Calculated properties

Crystal & Functional & Result \\
\hline
CHCC(ads) on NiSi(111) with Ni/Si termination & rev-vdW-DF2 & nearest-neighbour C_ads–Si_surf distance 1.85 Å; nearest-neighbour C_ads–Ni_surf distance 2.07 Å; longest C-C bond length in the adsorbate 1.49 Å; C–H bond distance in the adsorbate 1.10 Å \\
cyclo[CH2CH2CH2CHCHCH] on Si-terminated tetragonal MoSi2(112) & rev-vdW-DF2 & nearest-neighbour C_ads–Si_surf distance 1.96 Å; longest C-C bond length in the adsorbate 1.56 Å \\